TMA adsorbed on H-terminated Si(110) with one H per outermost Si atom, undissociated, 0.80 molecules/nm² by RPA+rSE@PBEsol//r2SCAN+rVV10 (remark: not checked against measurements; counts from the monomer, though the vapour can be largely dimers) => adsorption energy, defined as E(adsorbate/surface) − E(surface) − E(free adsorbate) -0.44 eV
N-adatom 2×2 surface of GaN(0001), covered with H, neutral Sn atom on Ga's site, cell cross-section 1.05 nm² parallel to the surface by RPBE//r2SCAN+rVV10 (remark: r2SCAN+rVV10 missed its lab check; the polar slab has an unscreened field) => segregation energy from the fifth atomic layer to the top atomic layer (a covered site) (negative if favourable) -0.39 eV, segregation energy from the fifth atomic layer to the top atomic layer (a site that bears an adatom) (negative if favourable) -1.30 eV
tetragonal Ta₂Si (tantalum silicide) (space group No. 140), random distribution of Ta on the Si sublattice, concentration 19% on the silicon sublattice, 6.2 per 100 sites overall by DFT-PBEsol (remark: many defects may have changed form on relaxing) => rms displacement u_rms of atoms from their lattice sites 0.16 angstrom, largest principal strain against the perfect crystal at equal volume (in any cell, uncertain by up to 2 points) 1.4 %
(3-aminopropyl)triethoxysilane adsorbed on hydroxylated monoclinic HfO2(-111), with 2.3 terminal OH and 2.3 bridging OH per nm², coverage 0.76 per nm², intact by HSE06-D3//r2SCAN+rVV10 (remark: not checked against measurements; partly dissociated, with a bond stretched by over 18%; a bond of the surface opens) => adsorption energy, defined as E(adsorbate/surface) − E(surface) − E(free adsorbate) -2.99 eV
Ru(0001), with a quarter layer of O in hcp hollows (2×2), Hf atom (bonded to 4 O, and to O and Ru of the surface) of intact adsorbed Hf(OMe)4, coverage 0.99 per nm² by RPBE ΔSCF on r2SCAN+rVV10 geometries (remark: not checked against measurements; less sure for a transition metal in a compound) => core-level Hf 4f7/2 binding-energy shift (relative to Hf bonded to 4 O in gaseous Hf(OMe)4, after adding the adsorbate-free surface's work function) -0.85 eV
monoclinic ZrO₂, Cl–Ge defect pair (Cl_O–Ge_Zr), q = +1, 3-fold coordinated O site, host O–Zr bond lengths 2.05–2.16 Å by DFT-r2SCAN (remark: such values missed their lab check) => O 1s binding energy shift relative to defect-free bulk in the initial-state approximation (single atom 5.2 Å from the defect centre) 0.34 eV, O 1s binding energy shift relative to defect-free bulk in the initial-state approximation (single atom 5.4 Å from the defect centre) 0.36 eV
tetragonal Mo₅Si₃ (molybdenum silicide) (space group No. 140), off-stoichiometric, +0.2 at.% Si by PBEsol + dilute-defect thermodynamics (remark: the same calculation in r2SCAN missed its lab check on diffusion in compounds) => effective diffusion activation energy, Mo vacancy mechanism, c direction, 300 °C, including vacancy formation and migration 2.69 eV, effective diffusion activation energy, Si vacancy mechanism, c direction, 300 °C, including vacancy formation and migration 3.46 eV, Q_eff ∥ c (300 °C, Mo antisite-vacancy pair, formation + migration) 8.97 eV, Q_eff ∥ c (300 °C, Si antisite-vacancy pair, formation + migration) 3.22 eV, apparent activation energy for diffusion parallel to c by the Mo interstitial mechanism at 300 °C, formation and migration energies combined 7.54 eV, apparent activation energy for diffusion parallel to c by the Si interstitial mechanism at 300 °C, formation and migration energies combined 4.09 eV
amorphous In-Ga-Zn-O (In:Ga:Zn = 1:2:1), O atom (neighbours Ga at 2.02 Å (which has 5 O), Zn at 2.05 Å (4 O), In at 2.14 Å (6 O), Zn at 2.15 Å (5 O); 2.64 Å from the defect) at interstitial H (charge 0; as H on metal; nearest metals Zn at 1.8 Å, Ga at 2.2 Å, In at 3.2 Å, In at 3.3 Å and Ga at 3.3 Å) by DFT-r2SCAN (remark: a learned potential made the glass; the structure isn't a minimum in HSE06; this form is never the stable one in HSE06) => l = 0 component of the spin population in the atom's PAW augmentation sphere 0.002 electrons, l = 1 projected spin population in the atom's PAW augmentation sphere 0.059 electrons
β-Si3N4 (space group P63/m), interstitial Si, net spin 1 μB at charge +3 and 0 μB at charge +2, in a metastable form at charge +2 by DFT-HSE06 => charge-state transition level (3+/2+) referenced to the VBM 0.28 eV, charge-state transition level (3+/2+) under the CBM 5.48 eV
gaseous MoOClI, name: chloroiodooxomolybdenum by r2SCAN-D4//ωB97X-D3(BJ) (remark: the singlet is spin-contaminated, so the true gap is probably about twice this) => singlet energy relative to the triplet (without ZPE) 0.18 eV
cubic Ag (space group No. 225), substitutional Cl dopant by DFT-PBEsol (remark: not checked against measurements) => formation energy relative to the most stable Cl site 0.00 eV
cubic Ge (space group No. 227), shear displacement of 1/2[11̄0] across the (111) slip plane, glide set by LDA on r2SCAN geometries (remark: not checked against measurements) => γus (normal relaxation only) 3428 mJ/m²
tetragonal Mo₂N (molybdenum nitride) (space group No. 141), substitutional Au on the Mo site by PBEsol on r2SCAN geometries (remark: not checked against measurements; the host's order may not be its lowest; the perfect host can distort, which makes this less sure; may not be converged with the cell's size) => E_sol(Au), μ_Au = E_bulk(Au), μ_Mo = E_bulk(Mo) 1.91 eV
model SiOCH: methylated a-SiO₂, 2.8 Si-CH₃ nm⁻², 1.4 OH nm⁻², reaction RuCpEt(CO)2 → Ru(C5H5)Et(CO)* + CO (RuCpEt(CO)2 = dicarbonyl(cyclopentadienyl)(ethyl)ruthenium) at a full inhibitor layer of bis(dimethylamino)dimethylsilane (bound by SiMe2(NMe2)2 + H* → SiC4H12N* + C2H7N; 0.7 per nm²), supercell area 1.45 nm², p_gas = 10 Pa by transition-state theory on optB88-vdW//r2SCAN+rVV10 (remark: not checked against measurements; from a constrained structure, not a true saddle; one patch of a glass that a learned potential made; the slab may have a lower form; with estimated vibrations) => log10 of the net rate per site in s⁻¹ at 150 °C, for this reaction in the absence of competing ones -25.2, log10 of the net rate per site in s⁻¹ at 250 °C, for this reaction in the absence of competing ones -20.7, log10 of the net rate per site in s⁻¹ at 350 °C, for this reaction in the absence of competing ones -17.6
GeF + I⁻ channel of DEA to gaseous GeFI by ωB97M-V//ωB97X-D3(BJ) (remark: not checked against measurements) => thermochemical threshold at 0 K -0.16 eV
TMCS on bare Cu(100), undissociated, 0.99 molecules/nm² by r2SCAN+rVV10 (remark: this method missed its lab check) => adsorption energy, defined as E(adsorbate/surface) − E(surface) − E(free adsorbate) -0.65 eV
Heusler Ni₂CuSn, r²SCAN geometry by r2SCAN + spin-orbit coupling + Boltzmann transport with a constant mean free path (remark: the same calculation in r2SCAN missed its lab check; the lattice has imaginary phonons at 295 K in one or more functionals) => ordinary RH at 295 K (low-field limit, negative if electron-like) 0.087 ×10⁻¹⁰ m³/C
Al(CH₃)₂Cl on Al-terminated RuAl(100) by rev-vdW-DF2 (remark: this method missed its lab check) => energy of adsorption (negative = exothermic) -1.77 eV, formation energy ΔEf with respect to solid aluminum and gaseous CH₄, HCl and H₂ -1.63 eV
interstitial Al in amorphous TiO₂, q = +3, midgap Fermi level, mean over the most stable site in each supercell by HSE06 on r2SCAN geometries (remark: not checked against measurements; a learned potential made the glass) => solution energy relative to an isolated Al atom -10.49 eV
InGaZnO₄ (amorphous, low density, 5.53 g/cm³), Ga atom (bonded to 4 O; 3.62 Å from the defect) at interstitial H (charge -1; as a hydroxyl; nearest metals Ga at 2.4 Å, In at 2.8 Å, In at 2.8 Å, Ga at 2.9 Å and Zn at 2.9 Å) by LAK on r2SCAN geometries (remark: such values missed their lab check; a learned potential made the glass; it may ionize in a larger cell; metals trap two of the electrons, and in HSE06 such forms are almost never as stable as charge +1; includes a lasting rearrangement of the glass; the sign means little, as η is near 1) => C_Q(⁷¹Ga) 14.9 MHz
gas-phase reaction GeH3(hmds) → GeH3 + hmds, hmds: bis(trimethylsilyl)amido by PBE0-D3(BJ) => Ge-N bond length to the leaving ligand in the reactant 1.846 angstrom, total Mayer-Wiberg bond order to the leaving ligand 0.87, relaxed force constant (1/compliance constant) of the scissile bond 324 N/m, q_Bader(leaving ligand) in the reactant -0.54 e, unrelaxed electronic dissociation energy 381 kJ mol⁻¹
pristine Mo(110), reaction [C4H7O]* + Ru(EtCp)2 → EtCp* + [C4H7O]Ru(EtCp)* (Ru(EtCp)2 = bis(ethylcyclopentadienyl)ruthenium) at a full inhibitor layer of butanal (bound by butanal → C4H7O* + ½ H2; 5.9 per nm²), cell footprint 1.54 nm² by optB88-vdW//r2SCAN+rVV10 (remark: not checked against measurements; from a constrained structure, not a true saddle) => ΔETS (vs. separated reactants) 7.78 eV, activation barrier from the adsorbed state 8.56 eV
gas-phase EI fragmentation pathway NbO(NH₂) + e⁻ → Nb(NH₂) + O⁺ + 2e⁻ by CCSD(T)//ωB97X-D3(BJ) (remark: not checked against measurements; a large triples correction) => thermochemical threshold at 0 K 20.96 eV
amorphous In-Ga-Zn oxide (In:Ga:Zn = 2:1:2), Zn atom (bonded to 5 O at 1.96 to 2.22 Å), defect-free, quenched sample 2 by LAK on r2SCAN geometries (remark: such values missed their lab check; a learned potential made the glass) => ⁶⁷Zn C_Q 14.9 MHz